Computed values

Task: estimate the HSE06 result for the neutral Te self-interstitial in ordered CdS0.5Te0.5 (#156) (36-atom cell).
Answer: theoretical max. energy gap near E_F 0.964 eV and theoretical E_LUMO − E_HOMO 0.964 eV

Task: estimate the rev-vdW-DF2 result for the neutral Li self-interstitial in Li3As (#194) (24-atom cell) (remark: doubtful).
Answer: theoretical max. energy gap near E_F 0.429 eV

Q: What does HSE06 give for a neutral Eu vacancy in EuCl2 (Pnma) (24-atom cell)?
A: The theoretical max. energy gap near E_F is 3.470 eV, the theoretical E_LUMO − E_HOMO is 0.085 eV, the total magnetization of the cell is 47 μ_B and the maximum local spin moment is 6.729 μ_B.

Task: estimate the r2SCAN result for Ga3AlSb4 (Pm).
Answer: theoretical max. energy gap near E_F 0.463 eV and theoretical E_LUMO − E_HOMO 0.463 eV

Q: What does PBEsol give for Al2Ga3CuO8 (#44)?
A: The theoretical max. energy gap near E_F is 0.334 eV and the theoretical E_LUMO − E_HOMO is 0.034 eV.

Task: estimate the r2SCAN50 result for Mn on the Ru site in RuSr3NaO6 (#167) (1 in 4) (remark: not the ground state; doubtful: the moment doesn't fit the electron count, so bands are partly filled on this k-mesh).
Answer: theoretical max. energy gap near E_F 4.900 eV, theoretical E_LUMO − E_HOMO 0.000 eV, total magnetization of the cell 11.75 μ_B and maximum local spin moment 3.237 μ_B

Q: What does r2SCAN+SOC give for Al2Sc3YN6 (#12)?
A: The theoretical max. energy gap near E_F is 0.772 eV and the theoretical E_LUMO − E_HOMO is 0.772 eV.

Q: What does BEEF-vdW give for Ba3SiO5 (#140)?
A: The theoretical max. energy gap near E_F is 3.728 eV and the theoretical E_LUMO − E_HOMO is 3.728 eV.

Q: What does HISS give for Bi2MgF12 (#2)?
A: The theoretical max. energy gap near E_F is 5.752 eV and the theoretical E_LUMO − E_HOMO is 5.582 eV.

Measurements on undoped LaTaN2O (phase not stated) find an optical gap of 2.0 eV (powder, diffuse reflectance onset).
Q: What does SOGGA give for S substituting for N (4-fold site) in LaTaN2O (Fmm2) (1 in 12)?
A: The theoretical max. energy gap near E_F is 0.665 eV and the theoretical E_LUMO − E_HOMO is 0.000 eV.

Measurements on SnZnO3 (R3c) find a band gap of 3.4 eV.
Task: estimate the r2SCAN+rVV10 result for LiNbO3-type SnZnO3.
Answer: theoretical max. energy gap near E_F 2.019 eV and theoretical E_LUMO − E_HOMO 2.019 eV

Measurements on undoped MgSiO3 (enstatite, Pbca) find a band gap of 8.8 eV (300 K, normal-incidence specular reflectance).
Task: estimate the PBEsol result for Pb on the Si site in MgSiO3 post-perovskite (25% Pb).
Answer: theoretical max. energy gap near E_F 2.859 eV and theoretical E_LUMO − E_HOMO 1.058 eV

Task: estimate the HSE06 result for a neutral Al vacancy (site 4 of 5) in InAl5As5Sb (Cm) (36-atom cell).
Answer: theoretical max. energy gap near E_F 1.155 eV and theoretical E_LUMO − E_HOMO 0.000 eV

Task: estimate the HSE06 result for neutral antisite Se on the S sublattice (site 3 of 3) in ordered ZnS0.625Se0.375 (#25) (32-atom cell).
Answer: theoretical max. energy gap near E_F 2.553 eV and theoretical E_LUMO − E_HOMO 2.553 eV

Q: What does HISS give for Au on the Ge site in Ge2N2O (#36) (1 in 12) (remark: doubtful: the cell isn't fully relaxed)?
A: The theoretical max. energy gap near E_F is 2.599 eV, the theoretical E_LUMO − E_HOMO is 2.599 eV, the total magnetization of the cell is 1 μ_B and the maximum local spin moment is 0.637 μ_B.

Q: What does DD-r2SCANH give for Zr substituting for Sn in Ruddlesden-Popper Ba2SnO4 (I4/mmm) (1 in 5)?
A: The theoretical max. energy gap near E_F is 5.901 eV and the theoretical E_LUMO − E_HOMO is 5.901 eV.